DFT results

VAl (P-6m2), +4.5% biaxial strain in the (0001) plane, other dimensions held by r2SCAN → D(E) averaged from about 0.2 eV below to about 0.2 eV above E_F 0.629 states/eV per atom, ⟨v_F⟩ 3.768 10⁵ m/s
trigonal Ge2Ga2Te5 (#164), on the lattice of Ge2Sb2Te5 by r2SCAN (remark: doubtful) → D(E) averaged from about 0.2 eV below to about 0.2 eV above E_F 0.352 states/eV per atom